With HSE06 on r2SCAN geometries, we obtain for an In atom (bonded to 6 O; 2.82 Å from the defect) at interstitial H (charge -1; as a hydroxyl; nearest metals Zn at 2.2 Å, In at 2.3 Å, In at 2.6 Å, In at 2.8 Å and In at 3.4 Å) in amorphous indium zinc oxide with an atomic In:Zn ratio of 5:1 (remark: such values missed their lab check, which had only other elements; a learned potential made the glass; it may ionize in a larger cell; metals trap two of the electrons, and in HSE06 such forms are almost never as stable as charge +1) a ¹¹⁵In NMR quadrupolar coupling parameter C_Q of -228 MHz.
With HSE06 on r2SCAN geometries, we obtain for an In atom (bonded to 5 O; to 6 O without the defect; 2.25 Å from the defect) at an O vacancy (charge 0; the missing O was bonded to 4 In; nearest metals In at 1.7 Å, In at 2.2 Å, In at 2.3 Å, In at 2.6 Å and In at 3.8 Å) in amorphous In2O3 (remark: such values missed their lab check, which had only other elements; a learned potential made the glass; it may ionize in a larger cell; includes a lasting rearrangement of the glass) a ¹¹⁵In NMR quadrupolar coupling parameter C_Q of -269 MHz.
With HSE06 on r2SCAN geometries, we obtain for an In atom (bonded to 5 O; 3.97 Å from the defect) at interstitial H (charge +1; as a hydroxyl; nearest metals In at 2.5 Å, In at 2.6 Å, Zn at 2.7 Å, In at 2.8 Å and Zn at 2.9 Å) in amorphous indium zinc oxide with an atomic In:Zn ratio of 2:1 (remark: such values missed their lab check, which had only other elements; a learned potential made the glass) a ¹¹⁵In NMR quadrupolar coupling parameter C_Q of 168 MHz.
Calculations on an In atom (bonded to 6 O; 3.81 Å from the defect) at interstitial H (charge -1; as H on metal; nearest metals In at 1.8 Å, In at 2.0 Å, Ga at 2.4 Å, Ga at 3.3 Å and Ga at 3.6 Å) in amorphous indium gallium oxide with an atomic In:Ga ratio of 2:1 with HSE06 on r2SCAN geometries (remark: such values missed their lab check, which had only other elements; a learned potential made the glass; usually not the lowest form at this charge) yield a ¹¹⁵In NMR quadrupolar coupling parameter C_Q of 199 MHz.